DFT results

formula, symmetry, functional, result
BaPd4Au8, I4/mmm, r2SCAN, ε_2^inter(0.5 eV) 81; ε_2^inter(0.75 eV) 50; ε_2^inter(1 eV) 30; ε_2^inter(1.25 eV) 22; ε_2^inter(1.5 eV) 19; ε_2^inter(2 eV) 13
Cu3Ca4Sb8, P-4m2, r2SCAN+rVV10, ε_2^inter(3 eV) 5.6; ε_2^inter(5 eV) 7.2
AuNb5Ta6, Immm, r2SCAN, ε_2^inter(3 eV) 16; ε_2^inter(5 eV) 17
Cr8Ta3Hf, P3m1, r2SCAN, ε_2^inter(3 eV) 24; ε_2^inter(5 eV) 10
Zn6TiHf, P-6m2, r2SCAN, ε_2^inter(0.5 eV) 35; ε_2^inter(0.75 eV) 37; ε_2^inter(1 eV) 41; ε_2^inter(1.25 eV) 24; ε_2^inter(1.5 eV) 26; ε_2^inter(2 eV) 17
Hf2Be17, R-3m, r2SCAN, ε_2^inter(3 eV) 16; ε_2^inter(5 eV) 12
Co2CrW, P4/mmm, r2SCAN, ε_2^inter(0.5 eV) 48; ε_2^inter(0.75 eV) 54; ε_2^inter(1 eV) 49; ε_2^inter(1.25 eV) 53; ε_2^inter(1.5 eV) 48; ε_2^inter(2 eV) 40
ZrScB24, R-3m, r2SCAN, ε_2^inter(0.5 eV) 45; ε_2^inter(0.75 eV) 15; ε_2^inter(1 eV) 11; ε_2^inter(1.25 eV) 6.3; ε_2^inter(1.5 eV) 3.2; ε_2^inter(2 eV) 3.0
AgPt14Sb, Cmmm, r2SCAN, ε_2^inter(0.5 eV) 120; ε_2^inter(0.75 eV) 73; ε_2^inter(1 eV) 46; ε_2^inter(1.25 eV) 34; ε_2^inter(1.5 eV) 25; ε_2^inter(2 eV) 18
Au5Pd4Y, C2/m, r2SCAN, ε_2^inter(3 eV) 12; ε_2^inter(5 eV) 6.3
La4RhPt, P21/m, r2SCAN, ε_2^inter(0.5 eV) 85; ε_2^inter(0.75 eV) 57; ε_2^inter(1 eV) 38; ε_2^inter(1.25 eV) 31; ε_2^inter(1.5 eV) 23; ε_2^inter(2 eV) 14
AlInZn2Y4, R-3m, r2SCAN, ε_2^inter(0.5 eV) 29; ε_2^inter(0.75 eV) 14; ε_2^inter(1 eV) 15; ε_2^inter(1.25 eV) 30; ε_2^inter(1.5 eV) 31; ε_2^inter(2 eV) 24
Y3Al4Si6, P-3m1, r2SCAN, ε_2^inter(3 eV) 17; ε_2^inter(5 eV) 11
InMgSm, P-62m, r2SCAN, ε_2^inter(3 eV) 12; ε_2^inter(5 eV) 6.5
IrRh2Mg8, C2/m, r2SCAN, ε_2^inter(0.5 eV) 33; ε_2^inter(0.75 eV) 33; ε_2^inter(1 eV) 35; ε_2^inter(1.25 eV) 29; ε_2^inter(1.5 eV) 20; ε_2^inter(2 eV) 14
Ga4ZnCu3La2, P-4m2, r2SCAN, ε_2^inter(3 eV) 9.7; ε_2^inter(5 eV) 8.5
ZnAu2Cu, I-4m2, r2SCAN, ε_2^inter(3 eV) 8.8; ε_2^inter(5 eV) 4.9
Al4NbSc, F-43m, r2SCAN, ε_2^inter(0.5 eV) 31; ε_2^inter(0.75 eV) 34; ε_2^inter(1 eV) 32; ε_2^inter(1.25 eV) 34; ε_2^inter(1.5 eV) 33; ε_2^inter(2 eV) 32
Mn2TiC, P4/nmm, r2SCAN, ε_2^inter(0.5 eV) 17; ε_2^inter(0.75 eV) 20; ε_2^inter(1 eV) 16; ε_2^inter(1.25 eV) 17; ε_2^inter(1.5 eV) 18; ε_2^inter(2 eV) 19
W4Ta, I4/m, r2SCAN, ε_2^inter(3 eV) 19; ε_2^inter(5 eV) 19
Pd2IrSc4, R-3m, r2SCAN, ε_2^inter(0.5 eV) 41; ε_2^inter(0.75 eV) 49; ε_2^inter(1 eV) 50; ε_2^inter(1.25 eV) 28; ε_2^inter(1.5 eV) 18; ε_2^inter(2 eV) 13
Ba3LaAg4, P4/mmm, r2SCAN, ε_2^inter(3 eV) 8.7; ε_2^inter(5 eV) 4.6
Ce2Ru2Pb, Cmmm, r2SCAN, ε_2^inter(3 eV) 23; ε_2^inter(5 eV) 10
AlLa2Ge3, Pmm2, r2SCAN, ε_2^inter(3 eV) 11; ε_2^inter(5 eV) 8.1